{"compound": "Al(acac) adsorbed on Al/Ir-terminated IrAl(110)", "system": "acac: acetylacetonate", "method": "r2SCAN+rVV10//rev-vdW-DF2", "remark": "the same calculation in rev-vdW-DF2 missed its lab check", "ΔEf [Al(s), CH4(g), H2O(g), H2(g) reference] [eV]": 1.95}
{"compound": "reaction Ge(SH)2⁺(g) → Ge(SH)⁺(g) + SH(g)", "method": "ωB97M-V//ωB97X-D3(BJ)", "remark": "not checked against measurements", "0 K dissociation energy [eV]": 1.55}
{"compound": "hafnon (hafnium silicate)", "system": "vacancy on the Si sublattice, net spin 1 μB at charge -3 and 0 μB at charge -4, in a metastable form at charge -3", "method": "HSE", "remark": "one charge is never the lowest (negative U); an unsure charge correction; such energies were too low in their lab check", "vertical PL energy, conduction band electron captured by the defect at q = -3 [eV]": 3.27, "vertical photoionization energy for electron emission from charge state -4 [eV]": 5.72, "classical (Franck-Condon) emission energy for radiative hole capture at charge -4 [eV]": 1.53, "vertical optical ionization energy, hole to the valence band, initial charge state -3 [eV]": 3.97}
{"compound": "CH3CHC(a) → CH2CHC(a) + H(a) step on the C49-TiSi2(021) slab terminated by Si (bulk cell with a < c < b)", "method": "RPBE//rev-vdW-DF2", "forward activation barrier from the adsorbed reactant [eV]": 1.03}
{"compound": "BiAuLi2", "space_group": "F-43m", "system": "r2SCAN structure", "method": "PBEsol + Boltzmann transport with a constant mean free path", "remark": "the same calculation in r2SCAN missed its lab check; the lattice has imaginary phonons at 295 K in one or more functionals", "ordinary low-field Hall coefficient RH at 295 K (negative for electrons) [×10⁻¹⁰ m³/C]": -5.01}
{"compound": "breaking of the germanium-germanium bond in GeF3-GeH3 (a molecular model of germanium) by liquid water", "system": "3 further explicit waters, in pure water, associative path", "method": "PBE0-D3(BJ)/SMD//B3LYP-D4", "remark": "this method missed its lab check; the change with temperature is unreliable; ωB97M-V's barriers for Ge and SiGe are far above those from measured etch rates", "log10 of the Eyring rate constant per bond (s⁻¹) in pure water at 80 °C": -16.3, "log10 of the Eyring rate constant per bond (s⁻¹) in pure water at 160 °C": -12.6}
{"compound": "monoclinic hafnia", "system": "Re substituting for Hf, net spin 1 μB at charge -4 and 0 μB at charge -5", "method": "r²SCAN", "remark": "an unsure charge correction; such values missed their lab check", "lattice relaxation energy in charge state -4, starting from the relaxed structure of charge state -5 [eV]": 0.75, "Huang–Rhys S of the final charge state -4 after a vertical transition at the geometry of charge state -5": 20, "effective phonon energy at charge -4, -4/-5 configuration coordinate [meV]": 28, "lattice relaxation energy in charge state -5, starting from the relaxed structure of charge state -4 [eV]": 0.69, "Huang–Rhys S of the final charge state -5 after a vertical transition at the geometry of charge state -4": 18, "effective phonon energy at charge -5, -4/-5 configuration coordinate [meV]": 27}
{"compound": "vacancy on the Al sublattice at the Lu-terminated (100) facet of Al2Lu (C15)", "system": "ideal cut, lowest-energy termination", "method": "GGA-PBEsol", "remark": "not checked against measurements; its lowest form is Lu vacancy plus Lu on Al's site; this ideal face wouldn't be stable in equilibrium", "effective formation energy with chemical potentials set by the stoichiometric bulk crystal at 300 °C [eV]": 0.42}
{"compound": "interstitial Cu at the Σ7 (321)[-111] symmetric tilt grain boundary in diamond-cubic Si", "system": "charge 0, one solute atom per 1.66 nm²", "method": "DD-PBE0", "remark": "not checked against measurements; its electronic state is unsure", "ΔE_seg for the lowest-energy segregation site, bulk Si interstitial reference (negative = attractive) [eV]": -0.72}
{"compound": "interstitial O in amorphous In-Ga oxide (In:Ga = 1:1)", "system": "at a site where it rests at charge 0 as a peroxide ion, with O bonded to Ga at 1.97 Å, In at 2.23 Å, In at 2.53 Å, and O bonded to Ga at 1.85 Å, In at 2.34 Å", "method": "DD-PBE0", "remark": "a learned potential made the glass; not checked against measurements, and a related check on crystals missed; a single hole may be bound too weakly; one site in one model", "(0/-) level's depth below the conduction band minimum [eV]": 0.76, "(-/2-) level's depth below the conduction band minimum [eV]": 2.16, "(0/-) level relative to the valence band maximum [eV]": 2.76, "(-/2-) level relative to the valence band maximum [eV]": 1.36}
{"compound": "gas-phase dissociation YCl3(OMe2) → YCl2(OMe2) + Cl", "method": "PBE0-D3(BJ)//ωB97X-D3(BJ)", "remark": "not checked against measurements", "bond dissociation energy D_0 [eV]": 5.55}
{"compound": "amorphous 4:1:1 indium-gallium-zinc oxide", "system": "O atom (bonded to 4 In; 3.01 Å from the defect) at an O vacancy holding one H (charge +1; as H on metal; the missing O was bonded to 3 In and 1 Ga; nearest metals In at 2.1 Å, Ga at 2.2 Å, In at 2.3 Å, In at 2.7 Å and Zn at 3.0 Å)", "method": "r²SCAN", "remark": "not checked against measurements; a learned potential made the glass; without the cell's charged background, about 0.2 eV higher per unit of positive charge; with the core hole its sign may differ", "initial-state ΔBE(O 1s) vs. the O mean in the defect-free film [eV]": 0.71, "initial-state O 1s core-level binding energy shift relative to the same atom in the defect-free structure [eV]": 0.09}
{"compound": "wurtzite AlN with Lu on 16.7% of the cation sites", "system": "(0001) film at +3% biaxial strain, one quasi-random Al40Lu8N48 cell", "method": "r2SCAN+rVV10", "(Z*11 + Z*22)/2 of Al, mean, with axis 3 along c [e]": 2.59, "mean Z*∥(Al), parallel to c [e]": 2.77, "(Z*11 + Z*22)/2 of Lu, mean, with axis 3 along c [e]": 2.81, "mean Z*∥(Lu), parallel to c [e]": 3.32, "(Z*11 + Z*22)/2 of N, mean, with axis 3 along c [e]": -2.63, "mean Z*∥(N), parallel to c [e]": -2.86}
{"compound": "gas-phase dissociative ionization e⁻ + InMe2Cl → InMe2 + Cl⁺ + 2 e⁻", "method": "B2GP-PLYP-D3(BJ)//ωB97X-D3(BJ)", "remark": "not checked against measurements", "thermodynamic threshold (T = 0 K) [eV]": 17.18}
{"compound": "clean m-ZrO2(-111)", "system": "surface O atom (bonded to 2 Zr, and to Si of the adsorbate; 0.2 Å above the adsorbate-free surface's top heavy atom) beside the adsorbed product of the step SiMe3(NMe2) → SiMe3* + NMe2*, coverage 0.75 per nm²", "method": "r2SCAN ΔSCF on r2SCAN+rVV10 geometries", "remark": "its lab check passed, but had no case like this; the product may have lower forms", "oxygen 1s ionisation energy referred to the adsorbate-free surface's vacuum level after calibration against a single measured line [eV]": 535.87, "binding energy offset of the oxygen 1s photoemission peak from the substrate's own peak [eV]": 0.72, "O 1s BE shift from the substrate line (initial-state part only) [eV]": 0.02, "relaxation contribution to the O 1s chemical shift with respect to the substrate peak [eV]": 0.70}
{"compound": "a stack of amorphous Al2O3 between W(110) electrodes with 6.2 more O per nm²", "system": "interface 2", "method": "GGA-PBEsol", "remark": "one small model of the interface; the same calculation in HSE06 failed its lab check on electron barriers", "hole barrier height from the Fermi level to the oxide VBM [eV]": 2.82}
{"compound": "gas-phase dissociation BMe(NMe2) → BMe + NMe2", "method": "CCSD(T)//ωB97X-D3(BJ)", "remark": "not checked against measurements", "bond dissociation energy D_0 [eV]": 4.05}
{"compound": "β-phase Si3N4 (0001) surface with areal densities of 6.0 NH2/nm² and 6.0 NH/nm²", "system": "band of the Si-N stretch of NH2 bonded to Hf and Si (mixed with the motion of the slab's own bonds; one mode per cell) at the reacting site after the step N-H* + Hf(NEtMe)4 → N-Hf(NEtMe)3* + HNEtMe, 1.5 nm² cell", "method": "GGA-PBEsol", "remark": "such values missed their lab check in r2SCAN+rVV10; the product may have lower forms", "harmonic wavenumber [cm-1]": 779}
{"compound": "an extra K atom in amorphous GeO2", "system": "charge +1, mean over cells", "method": "r²SCAN", "remark": "not checked against measurements; a learned potential made the glass", "barrier to diffuse 10 Å from its lowest-energy site [eV]": 0.59}
{"compound": "reaction Ru(PhEt)(chd)* → Ru(PhEt)* + chd* on Ru(0001) precovered with 7.5 NH per nm²", "system": "1.59 nm² cell, PhEt: ethylbenzene, chd: 1,3-cyclohexadiene", "method": "harmonic transition-state theory on RPBE//rev-vdW-DF2", "remark": "DFT didn't follow the whole path; may be too fast, as any rise to the separated fragments isn't counted; the reactant is unbound in this method, so this means little", "log10 of the forward rate constant in s⁻¹ at 200 °C": -20.7, "log10 of the forward rate constant in s⁻¹ at 300 °C": -14.9, "log10 of the forward rate constant in s⁻¹ at 400 °C": -10.8}
{"compound": "monoclinic P21/c ZrO2 doped with 12.5% Te on the cation sites", "system": "stress-free, one quasi-random Zr28Te4O64 cell", "method": "HSE06 on r2SCAN+rVV10 geometries", "remark": "not checked against measurements", "energy relative to the polar orthorhombic Pca2_1 phase [meV per formula unit]": -66.4}
{"compound": "α-quartz silica", "system": "pair made of Zr substituting for Si and interstitial Li, charge +1, atom: Li with 4 O at 1.97 to 1.99 Å and 1 Si at 2.59 Å, part of the defect", "method": "r2SCAN ΔSCF", "remark": "such values missed their lab check, which had only other elements", "ΔEB(Li 1s) relative to Li_i (q = +1) [eV]": -0.29, "Li 1s BE shift due to initial-state effects, relative to the Li_i defect at q = +1 [eV]": -0.24, "final-state component of the Li 1s CLS (vs. Li_i with q = +1) [eV]": -0.05}
{"compound": "a free-standing (010) film of 6 cation layers cut from non-polar orthorhombic (Pbcn) Hf0.5Zr0.5O2", "system": "indexed on a 4.9 × 5.7 × 5.2 Å cell, Hf and Zr in alternate planes, bare", "method": "r2SCAN+rVV10", "remark": "not checked against measurements; the k-mesh can miss a band edge", "bulk-based electron affinity of the surface with the higher vacuum level [eV]": 2.83, "electron affinity E_vac − EC (bulk EC, lower of the two faces' vacuum levels) [eV]": 2.51}
{"compound": "bare Mo(110)", "system": "MoO2Cl2 adsorbed on a full inhibitor layer of pyrrole (bound by pyrrole → C4H4N* + ½ H2; 4.6 per nm²), 1.54 nm² cell", "method": "optB88-vdW//r2SCAN+rVV10", "remark": "not checked against measurements; the adsorbed precursor is ionized, so this holds only at about one per cell", "molecular adsorption energy (negative if bound) [eV]": -0.87}